r2SCAN+rVV10 predicts that ZrInSb (space group P4/nmm) has a real relative permittivity (n² − k²) at 633 nm of -2.2 and an imaginary part of the dielectric function at 633 nm of 37.
DFT-r2SCAN predicts that Ba2ScTaS6 (space group R-3m) has a calculated band gap E_g of 0.44 eV.
DFT-r2SCAN predicts that CaIrIn4 (space group Cmcm) has an Ir 5d PDOS per atom integrated over occupied states of 8.3, a DOS-weighted average of E − E_F over occupied Ir 5d states of -2.35 eV, an In 5s PDOS per atom integrated over occupied states of 1.2, a DOS-weighted average of E − E_F over occupied In 5s states of -5.53 eV, an In 5p PDOS per atom integrated over occupied states of 2.1 and a DOS-weighted average of E − E_F over occupied In 5p states of -3.08 eV.
r2SCAN+rVV10 gives NaSn2SbBr8 (space group P2/m) an electron band mass of 0.55 m₀.
DFT-r2SCAN gives NiPt (space group P2/m) a Ni 3d PDOS per atom integrated over occupied states of 8.7, a DOS-weighted average of E − E_F over occupied Ni 3d states of -2.15 eV, a Pt 5d PDOS per atom integrated over occupied states of 9.0 and a DOS-weighted average of E − E_F over occupied Pt 5d states of -3.63 eV.
DFT-r2SCAN gives pyrite-type MgSe2 a Se 4p PDOS per atom integrated over occupied states of 4.7 and a VBM-referenced center of mass of the occupied Se 4p partial DOS of -2.56 eV.
r2SCAN+U gives CaMn2(P2O7)2 (space group P1) a bulk/shear modulus ratio of 1.67, a P-wave velocity V_P of 5.93 km/s, a transverse wave speed c_T of 3.42 km/s, an average sound velocity of 3.80 km/s, a T_D of 492 K and a κ_min of 1.3 W/m-K.
DFT-r2SCAN predicts that CaMg7Ni5 (space group Imm2) has an average Bader volume per Ca atom of 14.4 Å3, an average Bader volume per Mg atom of 7.9 Å3 and an average Bader volume per Ni atom of 29.1 Å3.
DFT-r2SCAN gives Na2NiVS4 (space group P-1) a VB1–VB2 splitting in the spin channel of the VBM of 0.30 eV.
r2SCAN+rVV10 gives C6H10N3O11P2Tb (space group C2/c) an elastic tensor component C11 of 97.0 GPa, an elastic tensor component C12 of 18.5 GPa, an elastic tensor component C13 of 14.1 GPa, an elastic tensor component C22 of 51.7 GPa, an elastic tensor component C23 of 13.7 GPa and an elastic tensor component C33 of 82.5 GPa.
r2SCAN+U predicts that CuMgV2O7 (space group P2/c) has a heat of formation of -2.23 eV per atom.
DFT-r2SCAN predicts that TiW (space group P21/m) has a C_abs/V of a small sphere in water (400–700 nm) of 14 μm²/μm³ and a C_abs/V of a small sphere in water (700–1350 nm) of 4.9 μm²/μm³.